## monoclinic Ga2O3, point defect V_{Ga}, on the Ga site with 4 O neighbours at a mean 1.84 Å, net spin 2 μB at charge -1 and 1 μB at charge -2, in a metastable form at charge -2
HSE06 results
remark: one charge is never the lowest (negative U)
configuration-coordinate difference ΔQ between the q = -1 and q = -2 equilibrium geometries: 2.52 amu^½ Å
largest atom displacement on changing charge state, -1/-2: 0.20 angstrom

## pristine Ru(0001), reaction C5H14NSi* + NH3 → SiMe3(NMe2) + NH2* at a full inhibitor layer of (dimethylamino)trimethylsilane (bound by SiMe3(NMe2) → SiC5H14N* + ½ H2; 1.9 per nm²), 1.57 nm² cell
optB88-vdW//r2SCAN+rVV10 results
remark: r2SCAN+rVV10 missed its lab check on layers' densities and losses
activation barrier relative to the adsorbed state: 1.49 eV
ΔE‡ relative to the separated reactants: 0.77 eV
ΔE_r for forming the adsorbed products from the non-interacting reactants: -0.55 eV
overall energy change of reaction from isolated reactants to isolated products: 0.40 eV
desorption energy E_des of the gas-phase product: 0.95 eV

## the aqueous reaction CH3C(O)OOH + Si2H6 → CH3COOH + SiH2(OH)(SiH3), undissociated molecules at 1 mol/L in pure water, no explicit solvent
ωB97M-V/C-PCM//B3LYP-D4 results
remark: checked against only a few measurements
Gibbs free energy of reaction at 25 °C: -405.1 kJ mol⁻¹

## reaction Ru(MeCp)2(g) → Ru(s) + 17/2 C(s) + 7/2 CH4(g)
rev-vdW-DF2 results
remark: this method missed its lab check, putting depositions too far uphill
electronic energy of reaction: -4.50 eV
Gibbs free energy of reaction at 200 °C and 1 bar partial pressure of each gas: -6.02 eV
Gibbs free energy of reaction at 300 °C and 1 bar partial pressure of each gas: -6.30 eV
Gibbs free energy of reaction at 400 °C and 1 bar partial pressure of each gas: -6.57 eV